Task: estimate the r2SCAN result for Ga at the B position (Ga_B) in orthorhombic niobium platinum boride NbPtB (space group #63) (site fraction 1/10).
Answer: N(E) within ~0.4 eV of E_F 0.394 states/eV per atom

Q: What does PBEsol give for tetragonal barium copper oxide Ba₃Cu₂O₆ (space group #139)?
A: The N(E) within ~0.4 eV of E_F is 0.734 states/eV per atom, the G_H is 48.44 GPa, the Hill-averaged Young's modulus is 125.9 GPa, the C11 is 167.6 GPa, the C12 is 95.71 GPa and the C13 is 62.01 GPa.

Task: estimate the PBEsol result for trigonal Ni1 P2 Si1 (112̄0) (space group #156) (d_slab = 8.6 Å).
Answer: theoretical band gap 0.00 eV

Q: What does r2SCAN give for Ca at the Sr position (Ca_Sr) in tetragonal strontium iridium gold carbide Sr₂IrAuC (space group #123) (site fraction 1/12)?
A: The substitutional energy is -0.05 eV.